Computed values

We ran transition-state theory on optB88-vdW//r2SCAN+rVV10 on HfCl4 adsorbed on a full inhibitor layer of butanethiol (bound by BuSH + OH* → C4H9S* + H2O; 4.1 per nm²) on amorphous MoO3 with 4.1 OH/nm² (model of the native oxide on Mo) (lateral cell area 1.46 nm², under 10 Pa of gas) (remark: not checked against measurements; one patch of a glass that a learned potential made; with estimated vibrations) and found that its log10(θ) at adsorption-desorption equilibrium for the intact molecule, 250 °C, reactions ignored is -7.1.
When an O atom (neighbours Ga at 1.87 Å (which has 4 O), Zn at 1.95 Å (4 O), In at 2.15 Å (6 O), In at 2.24 Å (6 O)) in amorphous InGaZnO_x (In/Ga/Zn molar ratio 1/3/2) (quenched structure 2, no defects, broadening of 1 eV, energy axis shifted so the ZnO peak matches experiment) is calculated with r2SCAN with a full core hole (remark: not checked against measurements; a learned potential made the glass), the absolute height of the 1st of 2 peaks in the oxygen K-edge absorption spectrum is 1.12 Mb and the O K-edge XAS peak cross-section (peak 2 of 2) is 0.86 Mb.
When the etch step (*Ge)(*Si)SiF2 → the surface without it + SiF2(g) (SiF2 leaving; once the site has reacted with 1 F2) on F-terminated Si0.5Ge0.5(100)-(2×1) surface with one F per dimer atom (site with one Si initially bonded to two F (1.59, 1.59 Å), one Si (2.34 Å) and one Ge (2.38 Å), cell area 1.22 nm²) is calculated with RPBE//r2SCAN+rVV10 (remark: r2SCAN+rVV10 missed its lab check on desorption; one random arrangement of the alloy), the energy of reaction with the products at infinite separation is 1.84 eV.
We ran RPBE//r2SCAN+rVV10 on the etch step (*N)SiF3 + H(g) → *NH + SiF3(g) (H• breaking the last Si-N back bond, from the N side; once the site has reacted with 2 HF) on amorphous Si3N4 with F and NH surface densities of 4.3 and 4.3 nm⁻², respectively (at a site with one Si that starts bonded to F at 1.57, F at 1.58, F at 1.58 and N at 1.67 Å, whose 1.67 Å bond breaks, 1.16 nm² cell) (remark: not checked against measurements; its edge-sharing tetrahedra may be unusually reactive; one patch of a glass that a learned potential made; one site of one small amorphous model; the surface is metastable, as it has a lower form) and found that its net energy change from isolated reactants to isolated products is -0.16 eV, its reaction energy ΔEr (free reactants to adsorbed products, desorption excluded) is -0.25 eV and its desorption energy E_des of the volatile product is 0.09 eV.
When an In atom (bonded to 6 O at 2.15 to 2.26 Å) in amorphous In-Ga-Zn oxide (In:Ga:Zn = 10:1:1) (defect-free, quenched sample 1) is calculated with HSE06 on r2SCAN geometries (remark: such values missed their lab check, which had only other elements; a learned potential made the glass; the sign means little, as η is near 1), the ¹¹⁵In NMR quadrupolar coupling parameter C_Q is -119 MHz.
When monoclinic (P21/c) HfO2 with Gd on 6.25% of the cation sites and compensating vacancies on 1.56% of the O sites (stress-free, one quasi-random Hf30Gd2O63 cell) is calculated with r2SCAN meta-GGA (remark: not checked against measurements), the minimum pseudocubic lattice parameter is 5.155 Å, the pseudocubic lattice parameter bpc, with apc ≤ bpc ≤ cpc is 5.194 Å and the largest of the three pseudocubic cell lengths is 5.326 Å.
We ran HSE06 hybrid DFT on a regular Si-Si bond with added 2 F near the interface of SiO2 on Si(001) (model 2) (at a depth of 1.9 Å in the Si from interface 1) (remark: one site in one model; the defect moves or rebonds away from this site; not checked against measurements) and found that its passivation energy gain relative to 2 free F atoms (positive = bound), for charge +1 both with and without the added atoms is 7.82 eV.
We ran transition-state theory on HSE06-D3(BJ)//r2SCAN+rVV10 on (benzene)(1,3-cyclohexadiene)ruthenium adsorbed on a full inhibitor layer of bis(dimethylamino)dimethylsilane (bound by SiMe2(NMe2)2 + H* → SiC4H12N* + C2H7N; 0.7 per nm²) on methylated a-SiO2 representing SiOCH, with surface densities of 2.8 nm⁻² for Si-CH3 and 1.4 nm⁻² for OH (lateral cell area 1.45 nm², under 10 Pa of gas) (remark: not checked against measurements; one patch of a glass that a learned potential made; the slab may have a lower form; with estimated vibrations) and found that its log10(θ) at adsorption-desorption equilibrium for the intact molecule, 250 °C, reactions ignored is -7.5.
When the Mn_Al-H_i pair in aluminium (Fm-3m, cubic) (supercell with 108 lattice sites) is calculated with r2SCAN meta-GGA (remark: not checked against measurements; the functionals find different magnetic states; may not be converged with the k-mesh; only an order of magnitude, with no vibrational entropy), the log10 of the equilibrium association constant K = [XY]/([X][Y]) in dilute solution at 100 °C (pair and free-solute concentrations per host atom) is 2.2 and the log10 of the equilibrium association constant K = [XY]/([X][Y]) in dilute solution at 400 °C (pair and free-solute concentrations per host atom) is 1.8.
When the Si adatom on Rh/Si-terminated MnP-type RhSi(010) (ideal cut) is calculated with GGA-PBEsol (remark: not checked against measurements), the effective formation energy for the stoichiometric composition of the bulk at 300 °C, relative to that bulk is 0.39 eV.
When a Pca2_1 Hf0.5Zr0.5O2 (110) slab in vacuum (8 cation layers) (polarization along the c axis, alternating Hf/Zr layers, coverage of 1 NH3 per 37 Å² on each surface) is calculated with r2SCAN+rVV10 (remark: not checked against measurements), the average bond length in cation layer 1 from the surface (averaged over both surfaces) is 2.092 Å, the average bond length in cation layer 2 from the surface (averaged over both surfaces) is 2.133 Å, the average bond length in cation layer 3 from the surface (averaged over both surfaces) is 2.135 Å and the average bond length in cation layer 4 from the surface (averaged over both surfaces) is 2.138 Å.
We ran BEEF-vdW on rev-vdW-DF2 geometries on an ordered monolayer of the phosphonic acid C12H11O3P (R-PO(OH)2 → RPO3H* + H*, R = biphenyl-4-yl, H* on a surface anion) on bare anatase TiO2(101) (2.58 molecules per nm², 1 per cell) (remark: not checked against measurements) and found that its energy of reaction per attached molecule starting from the unfunctionalised substrate and the gas (negative if downhill) is -2.08 eV.
When H on P's site in In4AsP3 (P-43m) (an ordered alloy) is calculated with HSE06 hybrid DFT, the highest stable defect charge state is 2 e and the lowest thermodynamically stable charge state is 0.00 e.
We ran DD-r2SCAN on the H_i-C_Si complex in elemental silicon (net magnetization 1 μB (q = 0), 0 μB (q = -1)) and found that its mass-weighted structural difference ΔQ = (Σ mi ΔR_i²)^½ between charge states 0 and -1 is 1.24 amu^½ Å and its largest single-atom relaxation between charge states 0 and -1 is 0.16 Å.
When a C_Mg center in magnesium monoxide (charge state +2, off-center C, free-carrier scattering neglected, defect concentration 1×10²⁰ cm⁻³) is calculated with HSE06 (partly with r2SCAN force constants) + T-matrix and Boltzmann transport (remark: the same calculation in r2SCAN missed its lab check on dopants that give free carriers; the defect's scattering is probably a little low), the decrease in the lattice contribution to the thermal conductivity at 300 K is 34 % and the 300 K thermal resistivity rise due to defects is 9.3 m K/kW.
We ran optB88-vdW//rev-vdW-DF2 on the elementary step SiH2I* → SiHI* + H* over the silicon-terminated (021) facet of C49-phase TiSi2 (axis convention a < c < b) (remark: the same calculation in rev-vdW-DF2 missed its lab check) and found that its transition-state energy relative to the adsorbed reactant is 0.43 eV.